DFT results

Q: What does r2SCAN give for Ti8WBi2 [C2/m]?
A: The Ti 3d orbital occupancy per atom is 3.0, the centre of gravity of the occupied Ti 3d states with respect to the Fermi energy is -1.38 eV, the W 5d orbital occupancy per atom is 5.2, the centre of gravity of the occupied W 5d states with respect to the Fermi energy is -2.12 eV, the Bi 6s orbital occupancy per atom is 1.6 and the centre of gravity of the occupied Bi 6s states with respect to the Fermi energy is -12.02 eV.

Q: What does r2SCAN give for Hf3Ga5 [Cmcm, No. 63]?
A: The Hf 5d orbital occupancy per atom is 3.2, the centre of gravity of the occupied Hf 5d states with respect to the Fermi energy is -2.45 eV, the Ga 4s orbital occupancy per atom is 1.0, the centre of gravity of the occupied Ga 4s states with respect to the Fermi energy is -7.12 eV, the Ga 4p orbital occupancy per atom is 2.2 and the centre of gravity of the occupied Ga 4p states with respect to the Fermi energy is -3.76 eV.

Task: estimate the r2SCAN result for SrNi2Pt3 [P6/mmm].
Answer: Ni 3d orbital occupancy per atom 8.8, centre of gravity of the occupied Ni 3d states with respect to the Fermi energy -1.55 eV, Pt 5d orbital occupancy per atom 9.1 and centre of gravity of the occupied Pt 5d states with respect to the Fermi energy -3.45 eV

Q: What does r2SCAN give for Sr2Pd6Sb3 [P-62m, No. 189]?
A: The Pd 4d orbital occupancy per atom is 9.4, the centre of gravity of the occupied Pd 4d states with respect to the Fermi energy is -2.81 eV, the Sb 5s orbital occupancy per atom is 1.6, the centre of gravity of the occupied Sb 5s states with respect to the Fermi energy is -9.97 eV, the Sb 5p orbital occupancy per atom is 3.7 and the centre of gravity of the occupied Sb 5p states with respect to the Fermi energy is -3.39 eV.

Q: What does r2SCAN give for TaCuGa [Amm2, No. 38]?
A: The Ga 4p orbital occupancy per atom is 2.5 and the centre of gravity of the occupied Ga 4p states with respect to the Fermi energy is -4.06 eV.

Task: estimate the r2SCAN result for TiMo3As4 [Pm, No. 6].
Answer: As 4p orbital occupancy per atom 3.5 and centre of gravity of the occupied As 4p states with respect to the Fermi energy -4.17 eV

Q: What does r2SCAN+rVV10 give for C13H11ClO3S [P-1, No. 2]?
A: The C 2p orbital occupancy per atom is 2.8, the carbon 2p band centre (filled states only, valence band top at zero) is -4.45 eV, the H 1s orbital occupancy per atom is 0.7, the hydrogen 1s band centre (filled states only, valence band top at zero) is -5.29 eV, the O 2p orbital occupancy per atom is 4.7 and the oxygen 2p band centre (filled states only, valence band top at zero) is -4.04 eV.

Task: estimate the r2SCAN result for CePaSi2O8 [I-4m2, No. 119].
Answer: Pa 5f orbital occupancy per atom 1.4, protactinium 5f band centre (filled states only, valence band top at zero) -4.59 eV, Si 3p orbital occupancy per atom 0.8, silicon 3p band centre (filled states only, valence band top at zero) -7.00 eV, O 2p orbital occupancy per atom 4.9 and oxygen 2p band centre (filled states only, valence band top at zero) -5.37 eV

Q: What does r2SCAN give for YCu2In5 [Immm]?
A: The Y 4d orbital occupancy per atom is 2.0, the centre of gravity of the occupied Y 4d states with respect to the Fermi energy is -2.23 eV, the Cu 3d orbital occupancy per atom is 9.7, the centre of gravity of the occupied Cu 3d states with respect to the Fermi energy is -3.76 eV, the In 5s orbital occupancy per atom is 1.1 and the centre of gravity of the occupied In 5s states with respect to the Fermi energy is -6.09 eV.

Task: estimate the r2SCAN result for MnFe2Ge3 [Cmmm, No. 65].
Answer: Mn 3d orbital occupancy per atom 5.9, centre of gravity of the occupied Mn 3d states with respect to the Fermi energy -2.58 eV, Fe 3d orbital occupancy per atom 6.9, centre of gravity of the occupied Fe 3d states with respect to the Fermi energy -2.80 eV, Ge 4s orbital occupancy per atom 1.5 and centre of gravity of the occupied Ge 4s states with respect to the Fermi energy -9.36 eV

Q: What does r2SCAN give for TiRhPtZn [F-43m, No. 216]?
A: The Ti 3d orbital occupancy per atom is 2.8, the centre of gravity of the occupied Ti 3d states with respect to the Fermi energy is -3.08 eV, the Rh 4d orbital occupancy per atom is 8.5, the centre of gravity of the occupied Rh 4d states with respect to the Fermi energy is -3.05 eV, the Pt 5d orbital occupancy per atom is 9.0 and the centre of gravity of the occupied Pt 5d states with respect to the Fermi energy is -4.39 eV.

Task: estimate the r2SCAN result for BaSn2 [P-3m1].
Answer: Ba 5p orbital occupancy per atom 6.0, centre of gravity of the occupied Ba 5p states with respect to the Fermi energy -14.49 eV, Sn 5s orbital occupancy per atom 1.6, centre of gravity of the occupied Sn 5s states with respect to the Fermi energy -7.66 eV, Sn 5p orbital occupancy per atom 3.1 and centre of gravity of the occupied Sn 5p states with respect to the Fermi energy -2.75 eV

Q: What does r2SCAN give for Ni2PtGa [P4/mmm, No. 123]?
A: The Ga 4p orbital occupancy per atom is 2.4 and the centre of gravity of the occupied Ga 4p states with respect to the Fermi energy is -4.57 eV.

Q: What does r2SCAN give for Sc4Pd2InGa [R-3m, No. 166]?
A: The Sc 3d orbital occupancy per atom is 1.8, the centre of gravity of the occupied Sc 3d states with respect to the Fermi energy is -2.01 eV, the Pd 4d orbital occupancy per atom is 9.3, the centre of gravity of the occupied Pd 4d states with respect to the Fermi energy is -3.38 eV, the In 5s orbital occupancy per atom is 1.3 and the centre of gravity of the occupied In 5s states with respect to the Fermi energy is -6.08 eV.

Task: estimate the r2SCAN result for Ag3Sn [Fm-3m].
Answer: Ag 4d orbital occupancy per atom 9.8, centre of gravity of the occupied Ag 4d states with respect to the Fermi energy -5.17 eV, Sn 5s orbital occupancy per atom 1.7, centre of gravity of the occupied Sn 5s states with respect to the Fermi energy -7.55 eV, Sn 5p orbital occupancy per atom 3.3 and centre of gravity of the occupied Sn 5p states with respect to the Fermi energy -3.35 eV

Task: estimate the r2SCAN result for CaCo4P2 [P4_2/mnm, No. 136].
Answer: Co 3d orbital occupancy per atom 7.9, centre of gravity of the occupied Co 3d states with respect to the Fermi energy -2.00 eV, P 3p orbital occupancy per atom 4.0 and centre of gravity of the occupied P 3p states with respect to the Fermi energy -4.56 eV

Q: What does r2SCAN give for ZrCu2Zn [P63/mmc]?
A: The Zr 4d orbital occupancy per atom is 3.5, the centre of gravity of the occupied Zr 4d states with respect to the Fermi energy is -2.18 eV, the Cu 3d orbital occupancy per atom is 9.7, the centre of gravity of the occupied Cu 3d states with respect to the Fermi energy is -3.46 eV, the Zn 3d orbital occupancy per atom is 10 and the centre of gravity of the occupied Zn 3d states with respect to the Fermi energy is -7.26 eV.

Q: What does r2SCAN+rVV10 give for Ba2PdBi5 [I4mm, No. 107]?
A: The Ba 5p orbital occupancy per atom is 6.0, the centre of gravity of the occupied Ba 5p states with respect to the Fermi energy is -13.83 eV, the Pd 4d orbital occupancy per atom is 9.4, the centre of gravity of the occupied Pd 4d states with respect to the Fermi energy is -3.04 eV, the Bi 6s orbital occupancy per atom is 1.9 and the centre of gravity of the occupied Bi 6s states with respect to the Fermi energy is -10.76 eV.

Task: estimate the r2SCAN result for La2Ni2Zn15 [R-3m].
Answer: La 5d orbital occupancy per atom 3.2, centre of gravity of the occupied La 5d states with respect to the Fermi energy -2.02 eV, La 4f orbital occupancy per atom 0.2, centre of gravity of the occupied La 4f states with respect to the Fermi energy -1.57 eV, Ni 3d orbital occupancy per atom 9.0 and centre of gravity of the occupied Ni 3d states with respect to the Fermi energy -1.41 eV

Task: estimate the r2SCAN result for La2Pd3ZnAl4 [P-4m2, No. 115].
Answer: Zn 3d orbital occupancy per atom 9.9, centre of gravity of the occupied Zn 3d states with respect to the Fermi energy -7.44 eV, Al 3p orbital occupancy per atom 2.2 and centre of gravity of the occupied Al 3p states with respect to the Fermi energy -2.51 eV

Task: estimate the r2SCAN result for Ta3RuAl2C [Fd-3m, No. 227].
Answer: Ta 5d orbital occupancy per atom 3.9, centre of gravity of the occupied Ta 5d states with respect to the Fermi energy -2.93 eV, Ru 4d orbital occupancy per atom 7.5, centre of gravity of the occupied Ru 4d states with respect to the Fermi energy -2.73 eV, Al 3p orbital occupancy per atom 2.3 and centre of gravity of the occupied Al 3p states with respect to the Fermi energy -3.44 eV

Q: What does r2SCAN give for Ti5NbSn2 [P-4m2, No. 115]?
A: The Sn 5p orbital occupancy per atom is 3.3 and the centre of gravity of the occupied Sn 5p states with respect to the Fermi energy is -3.07 eV.

Q: What does r2SCAN give for AuGaSn2 [R3m, No. 160]?
A: The Au 5d orbital occupancy per atom is 9.6, the centre of gravity of the occupied Au 5d states with respect to the Fermi energy is -5.05 eV, the Ga 4s orbital occupancy per atom is 1.4, the centre of gravity of the occupied Ga 4s states with respect to the Fermi energy is -5.61 eV, the Ga 4p orbital occupancy per atom is 1.9 and the centre of gravity of the occupied Ga 4p states with respect to the Fermi energy is -3.92 eV.

Q: What does r2SCAN give for Ca2Rh4CuSb3 [P-4m2, No. 115]?
A: The Rh 4d orbital occupancy per atom is 8.6, the centre of gravity of the occupied Rh 4d states with respect to the Fermi energy is -2.59 eV, the Cu 3d orbital occupancy per atom is 9.8, the centre of gravity of the occupied Cu 3d states with respect to the Fermi energy is -2.57 eV, the Sb 5s orbital occupancy per atom is 1.6 and the centre of gravity of the occupied Sb 5s states with respect to the Fermi energy is -10.34 eV.

Task: estimate the r2SCAN+rVV10 result for Rb2MgZr2Te6 [C2/m, No. 12].
Answer: Rb 4p orbital occupancy per atom 6.0, rubidium 4p band centre (filled states only, valence band top at zero) -11.78 eV, Zr 4d orbital occupancy per atom 2.7, Te 5s orbital occupancy per atom 1.8, tellurium 5s band centre (filled states only, valence band top at zero) -10.67 eV and Te 5p orbital occupancy per atom 4.8

Task: estimate the r2SCAN+rVV10 result for C10H8Er2N4O14S [C2/c, No. 15].
Answer: N 2p orbital occupancy per atom 3.6, nitrogen 2p band centre (filled states only, valence band top at zero) -4.82 eV, H 1s orbital occupancy per atom 0.5, hydrogen 1s band centre (filled states only, valence band top at zero) -7.07 eV, S 3p orbital occupancy per atom 1.2 and sulfur 3p band centre (filled states only, valence band top at zero) -6.43 eV

Q: What does r2SCAN+rVV10 give for LiPaSe3 [C2/c, No. 15]?
A: The Pa 6d orbital occupancy per atom is 2.8, the Pa 5f orbital occupancy per atom is 1.7, the protactinium 5f band centre (filled states only, valence band top at zero) is -0.89 eV, the Se 4p orbital occupancy per atom is 4.4 and the selenium 4p band centre (filled states only, valence band top at zero) is -1.53 eV.

Task: estimate the r2SCAN+U result for PuZrF7 [P2_1, No. 4].
Answer: Pu 6d orbital occupancy per atom 0.9, plutonium 6d band centre (filled states only, valence band top at zero) -6.15 eV, Pu 5f orbital occupancy per atom 5.1, plutonium 5f band centre (filled states only, valence band top at zero) -0.51 eV, Zr 4d orbital occupancy per atom 1.5 and zirconium 4d band centre (filled states only, valence band top at zero) -6.68 eV

Q: What does r2SCAN give for CuNiCo4Se8 [F-43m, No. 216]?
A: The Se 4p orbital occupancy per atom is 4.5 and the centre of gravity of the occupied Se 4p states with respect to the Fermi energy is -3.94 eV.

Task: estimate the r2SCAN result for Na3Ir(NO2)6 [R-3m, No. 166].
Answer: Ir 5d orbital occupancy per atom 7.4, iridium 5d band centre (filled states only, valence band top at zero) -2.15 eV, N 2p orbital occupancy per atom 2.6, nitrogen 2p band centre (filled states only, valence band top at zero) -7.27 eV, O 2p orbital occupancy per atom 4.5 and oxygen 2p band centre (filled states only, valence band top at zero) -3.48 eV

Task: estimate the r2SCAN result for WRh3Ir2 [Pmmn, No. 59].
Answer: W 5d orbital occupancy per atom 4.8, centre of gravity of the occupied W 5d states with respect to the Fermi energy -3.56 eV, Rh 4d orbital occupancy per atom 8.2, centre of gravity of the occupied Rh 4d states with respect to the Fermi energy -3.36 eV, Ir 5d orbital occupancy per atom 7.8 and centre of gravity of the occupied Ir 5d states with respect to the Fermi energy -3.78 eV

Task: estimate the r2SCAN+rVV10 result for Rb4CePm3S8 [R-3m].
Answer: Rb 4p orbital occupancy per atom 6.0, rubidium 4p band centre (filled states only, valence band top at zero) -11.85 eV, Ce 5d orbital occupancy per atom 1.7, Ce 4f orbital occupancy per atom 1.2, cerium 4f band centre (filled states only, valence band top at zero) -0.29 eV and Pm 5d orbital occupancy per atom 1.8